DFT results

Within DFT (LDA), CdAg3 [I4/mmm] is found to have a density of 10.83 g/cm³, a mean distance to the nearest neighbour of 2.868 Å, a lattice constant a of 4.064 Å, a lattice constant c of 8.094 Å and a mean distance from the Cd site to its 12 nearest neighbours of 2.870 Å.

Sr$_2$InTaO$_6$ [I4/m] was studied in DFT (LDA) (remark: doubtful: it includes the strain energy of another functional's geometry), where its energy relative to the C2/m structure equals 3.87 meV/atom.